Formula & Space group & Case & Method & Remark & Result \\
\hline
clean Cu(100) surface & - & reaction BuSH → SBu* + H* (by S-H scission; BuSH = butanethiol), 1.01 nm² slab cell, gas phase at 10 Pa & transition-state theory on rev-vdW-DF2//r2SCAN+rVV10 & this method missed its lab check on sticking probabilities; assumes that the H is carried off & log10 of the net rate per site in s⁻¹, ignoring competing reactions (150 °C) 4.4; log10 of the net rate per site in s⁻¹, ignoring competing reactions (250 °C) 4.4; log10 of the net rate per site in s⁻¹, ignoring competing reactions (350 °C) 4.3; log10 of the net rate per site in s⁻¹, ignoring competing reactions (450 °C) 4.1 \\
RuCp2 adsorbed on Ru(0001) precovered with 5.0 O per nm² & - & surface cell area 1.59 nm² & optB88-vdW//rev-vdW-DF2 & the same calculation in rev-vdW-DF2 missed its lab check on clean surfaces & adsorption energy (negative if bound) -1.11 eV; change in adsorption energy from the clean surface (positive if weaker) -0.03 eV \\
bare W(110) & - & reaction MoCl5 → MoCl4* + Cl* at a full inhibitor layer of trichloro(propyl)silane (bound by Si(nPr)Cl3 → SiC3H7* + 3 Cl*; 1.3 per nm²), 1.48 nm² cell & r2SCAN+rVV10 & not checked against measurements; from a constrained structure, not a true saddle; the inhibitors move aside, over an unknown barrier & transition-state energy (relative to the separated reactants) -5.61 eV; shift of the transition-state energy by the inhibitor (inhibited less uninhibited surface, each at its best site) 1.15 eV \\
[Hg(NH$_{3}$)$_{5}$]²⁺(aq) + NH$_{3}$(aq) ⇌ [Hg(NH$_{3}$)$_{6}$]²⁺(aq) & - & - & ωB97M-V/C-PCM//B3LYP-D4 with no outer waters & the same calculation in ωB97M-V/SMD missed its lab check & log10 of the binding constant at 25 °C -1.9 \\
diamond-cubic Ge & Fd-3m & N on Ge's site, at the measured lattice, charge -1 & DFT (r2SCAN) & - & Bader charge of Ge (mean over 3 atoms 1.9 Å from the defect's centre) 0.51 e; Bader charge of Ge (one atom 3.1 Å from the defect's centre) 0.01 e; Bader charge of Ge (mean over 2 atoms 3.3 Å from the defect's centre) -0.01 e; Bader charge of Ge (one atom 3.4 Å from the defect's centre) -0.01 e; Bader charge of Ge (mean over 6 atoms 3.9 Å from the defect's centre) -0.01 e; Bader charge of Ge (mean over 2 atoms 4.0 Å from the defect's centre) -0.01 e \\
N$_{2}$ on 4H-SiC(0001) terminated by one OH group per surface Si atom & - & intact molecule, surface coverage 1.02 nm^-2 & r2SCAN+rVV10 & an idealized termination & deformation energy of the surface 0.00 eV; deformation energy of the adsorbate 0.00 eV; interaction energy of the deformed adsorbate and surface -0.11 eV; nonlocal dispersion term of the adsorption energy -0.08 eV; zero-point energy change on adsorption 0.01 eV; highest harmonic wavenumber of the adsorbate 2428 cm-1 \\
bare amorphous InGaZnO4 & - & surface Zn atom (bonded to 2 O, and to C of the adsorbate; 1.4 Å below the adsorbate-free surface's top heavy atom) beside the adsorbed product of the step AlMe2* → AlMe* + Me* (earlier: AlMe3 monomer dissociates at its bond to Me), coverage 0.86 per nm² & PBEsol ΔSCF on r2SCAN+rVV10 geometries & its lab check passed, but had no case like this; one small patch, and a learned potential made the glass; its calibration, in a metal, may not carry over; the product may have lower forms & core-level Zn 2p3/2 binding energy (from the vacuum level of the adsorbate-free surface, calibrated to one measured line) 1027.39 eV \\
Ru(0001) (bare) versus SiOCH, represented by methylated amorphous SiO$_{2}$ with 2.8 Si–CH$_{3}$ and 1.4 OH per nm² & - & initial uptake of RuO4 after the inhibitor butyl(dimethylamino)dimethylsilane (100 Pa; a full layer wherever it stays), partial pressure of the precursor: 10 Pa & transition-state theory on rev-vdW-DF2//r2SCAN+rVV10 (no better than guessing on published processes) & this method missed its lab check on sticking probabilities; first steps on ideal surfaces, not a film's selectivity; one patch of a glass that a learned potential made; the slab may have a lower form; this approach missed its lab check on selectivity; uptake on Ru(0001) may be too high; uptake on SiOCH may be too low & log10 of the uptake rate on Ru(0001) over that on SiOCH (150 °C) 9.9; log10 of the uptake rate on Ru(0001) over that on SiOCH (250 °C) 8.9 \\